Simulation summary

crystal	space group	system	theory	lowest optical phonon frequency at Γ (imaginary shown as negative) [1/cm]
Ga7N5P2	#160	-	PET-OMat-S (machine-learned potential)	50.08
As2B6N3Sb	#8	-	PET-MAD-S 1.6 (machine-learned potential)	79.66
Ga4Se3S	P63mc	-	MACE-MPA-0+D3(BJ) (machine-learned potential)	13.94
ordered Au3In0.5Al0.5	#123	-	PBEsol	41.71
ordered MgSn2Se2.5Te0.5	#156	-	PET-OMAD-S (machine-learned potential)	33.94
Nb2O6Sr	#162	-	SevenNet-0 (machine-learned potential)	-71.81
C8H10ClN3O	#2	-	r2SCAN+D3(BJ)	45.88
C4H12F4O2S2Sn2	P-1	at 3 GPa	r2SCAN+D3(BJ)	64.02